DFT results

We ran DFT-r2SCAN on Ba3CO3Cl4 (Pnma) and found that its electron density of states mass is 1.9 m_e, its effective density of conduction states at 300 K is 6.4e+19 per cm³, its distance to the next conduction band is 0.19 eV, its hole mass is 4.9 m_e, its hole density of states mass is 11 m_e and its effective density of valence states at 300 K is 8.6e+20 per cm³. We ran DFT-r2SCAN on MgHfZr (I4mm) and found that its width of hyperbolic range is 0.00 eV and its mean interband ε2 from 800 to 2500 nm is 38.